Calculated properties

compound & symmetry & theory & R at λ = 450 nm [%] & R at λ = 550 nm [%] & R at λ = 633 nm [%] & R at λ = 650 nm [%] \\
\hline
Ir1 La2 O2 P2 Zr1 & P-4m2 & r2SCAN & 34 & 26 & 27 & 28 \\
Cu6 Ni5 Zn1 & Cmmm & r2SCAN & 56 & 61 & 64 & 65 \\
Au1 Ir1 Ti6 & Pm-3 & r2SCAN & 48 & 60 & 65 & 66 \\
Au1 Rh1 Te4 & C2/m & r²SCAN+rVV10 & 61 & 65 & 65 & 65 \\
Hf3Ti2Ge3 & P63/mcm & r2SCAN & 53 & 54 & 51 & 50 \\
Ir1 Rh1 Sn2 Sr1 & P4/nmm & r2SCAN & 44 & 52 & 58 & 60 \\
Si3 Sr2 Zn2 & Cmcm & r2SCAN & 53 & 49 & 46 & 47 \\
Au1 Ra2 & Pnnm & r2SCAN & 69 & 71 & 62 & 62 \\
Ag1 La2 Sn1 & P4/mmm & r2SCAN & 44 & 47 & 53 & 54 \\
In8 La2 Rh1 & P4/mmm & r2SCAN & 60 & 68 & 67 & 66 \\
Ru4 Sc3 Sn1 & R-3m & r2SCAN & 44 & 43 & 39 & 37 \\
GdNi2As2 & I4/mmm & r2SCAN & 40 & 48 & 53 & 54 \\